Q: What does r2SCAN meta-GGA give for HfNiGe<sub>2</sub>Si<sub>2</sub> [#5] (with the lattice vectors of TiNiGe<sub>2</sub>Si<sub>2</sub>)?
A: The density of states within about 0.2 eV of the Fermi energy is 0.481 states/eV per atom.

Task: estimate the DFT-LDA result for cubic V<sub>3</sub>Si (under an applied pressure of 4 GPa).
Answer: density of states within about 0.2 eV of the Fermi energy 1.503 states/eV per atom

Q: What does DFT-LDA give for MnVTe<sub>4</sub> [#187]?
A: The density of states within about 0.2 eV of the Fermi energy is 0.579 states/eV per atom, the spin polarisation in the vicinity of the Fermi level is -25.12 % and the highest spin magnetic moment among all atomic sites is 3.285 μ_B.

Task: estimate the GFN1-xTB (tight binding) result for a sheet of NbMoS<sub>2</sub>Se<sub>2</sub>.
Answer: density of states within about 0.2 eV of the Fermi energy 0.793 states/eV per atom

Task: estimate the DFT (PBE) result for YFeCu [Imma] (-1% biaxial strain in the (001) plane).
Answer: density of states within about 0.2 eV of the Fermi energy 1.095 states/eV per atom, spin polarisation in the vicinity of the Fermi level -51.44 %, highest spin magnetic moment among all atomic sites 1.723 μ_B, strain energy per atom 1.057 meV/atom and average in-plane stress (tensile positive) -1.247 GPa

Q: What does DFT (PBEsol) give for Hf4CN2 [I-4m2] (-0.8% biaxial strain in the (100) plane)?
A: The density of states within about 0.2 eV of the Fermi energy is 0.548 states/eV per atom, the strain energy per atom is 2.048 meV/atom and the average in-plane stress (tensile positive) is -3.224 GPa.

Q: What does DFT (PBE) give for Ni<sub>3</sub>Al [#225] (remark: doubtful)?
A: The density of states within about 0.2 eV of the Fermi energy is 0.752 states/eV per atom.

Task: estimate the revPBE result for MnRh [Pm-3m] (+1% biaxial strain in the (001) plane).
Answer: density of states within about 0.2 eV of the Fermi energy 0.848 states/eV per atom, spin polarisation in the vicinity of the Fermi level 79.49 %, highest spin magnetic moment among all atomic sites 3.472 μ_B, strain energy per atom 1.967 meV/atom and average in-plane stress (tensile positive) 2.241 GPa
As measured, unstrained MnRh (tetragonal CuAu (L1_0) type, P4/mmm) has an ordered moment of 2.3 μB (for Mn, 77 K, neutron diffraction).

Q: What does DFT (PBEsol) give for SrVSb<sub>2</sub> [#139]?
A: The density of states within about 0.2 eV of the Fermi energy is 0.677 states/eV per atom and the highest spin magnetic moment among all atomic sites is 1.271 μ_B.

Q: What does DFT (PBE) give for TaWCN [P3m1]?
A: The density of states within about 0.2 eV of the Fermi energy is 0.299 states/eV per atom and the mean Fermi velocity ⟨v<sub>F</sub>⟩ is 2.923 10⁵ m/s.

Q: What does DFT (PBEsol) give for In4AlAsSb4 [P4mm]?
A: The density of states within about 0.2 eV of the Fermi energy is 0.455 states/eV per atom.

Task: estimate the r2SCAN meta-GGA result for Cr<sub>3</sub>MnGaSn [#99] (with the lattice vectors of Cr<sub>3</sub>MnGaAl).
Answer: density of states within about 0.2 eV of the Fermi energy 0.710 states/eV per atom

Task: estimate the DFT-LDA result for orthorhombic NiGe [Pnma].
Answer: density of states within about 0.2 eV of the Fermi energy 0.306 states/eV per atom

Task: estimate the r2SCAN meta-GGA result for CrMn<sub>2</sub>GaN [#123] (biaxially strained by -3% in the (001) plane).
Answer: density of states within about 0.2 eV of the Fermi energy 0.580 states/eV per atom, spin polarisation in the vicinity of the Fermi level -25.36 % and highest spin magnetic moment among all atomic sites 2.544 μ_B

Q: What does PW91 give for NiCoIn [#194]?
A: The density of states within about 0.2 eV of the Fermi energy is 1.249 states/eV per atom, the spin polarisation in the vicinity of the Fermi level is -47.20 % and the highest spin magnetic moment among all atomic sites is 0.807 μ_B.

Q: What does r2SCAN meta-GGA give for WNi [#166]?
A: The density of states within about 0.2 eV of the Fermi energy is 1.020 states/eV per atom and the mean Fermi velocity ⟨v<sub>F</sub>⟩ is 4.490 10⁵ m/s.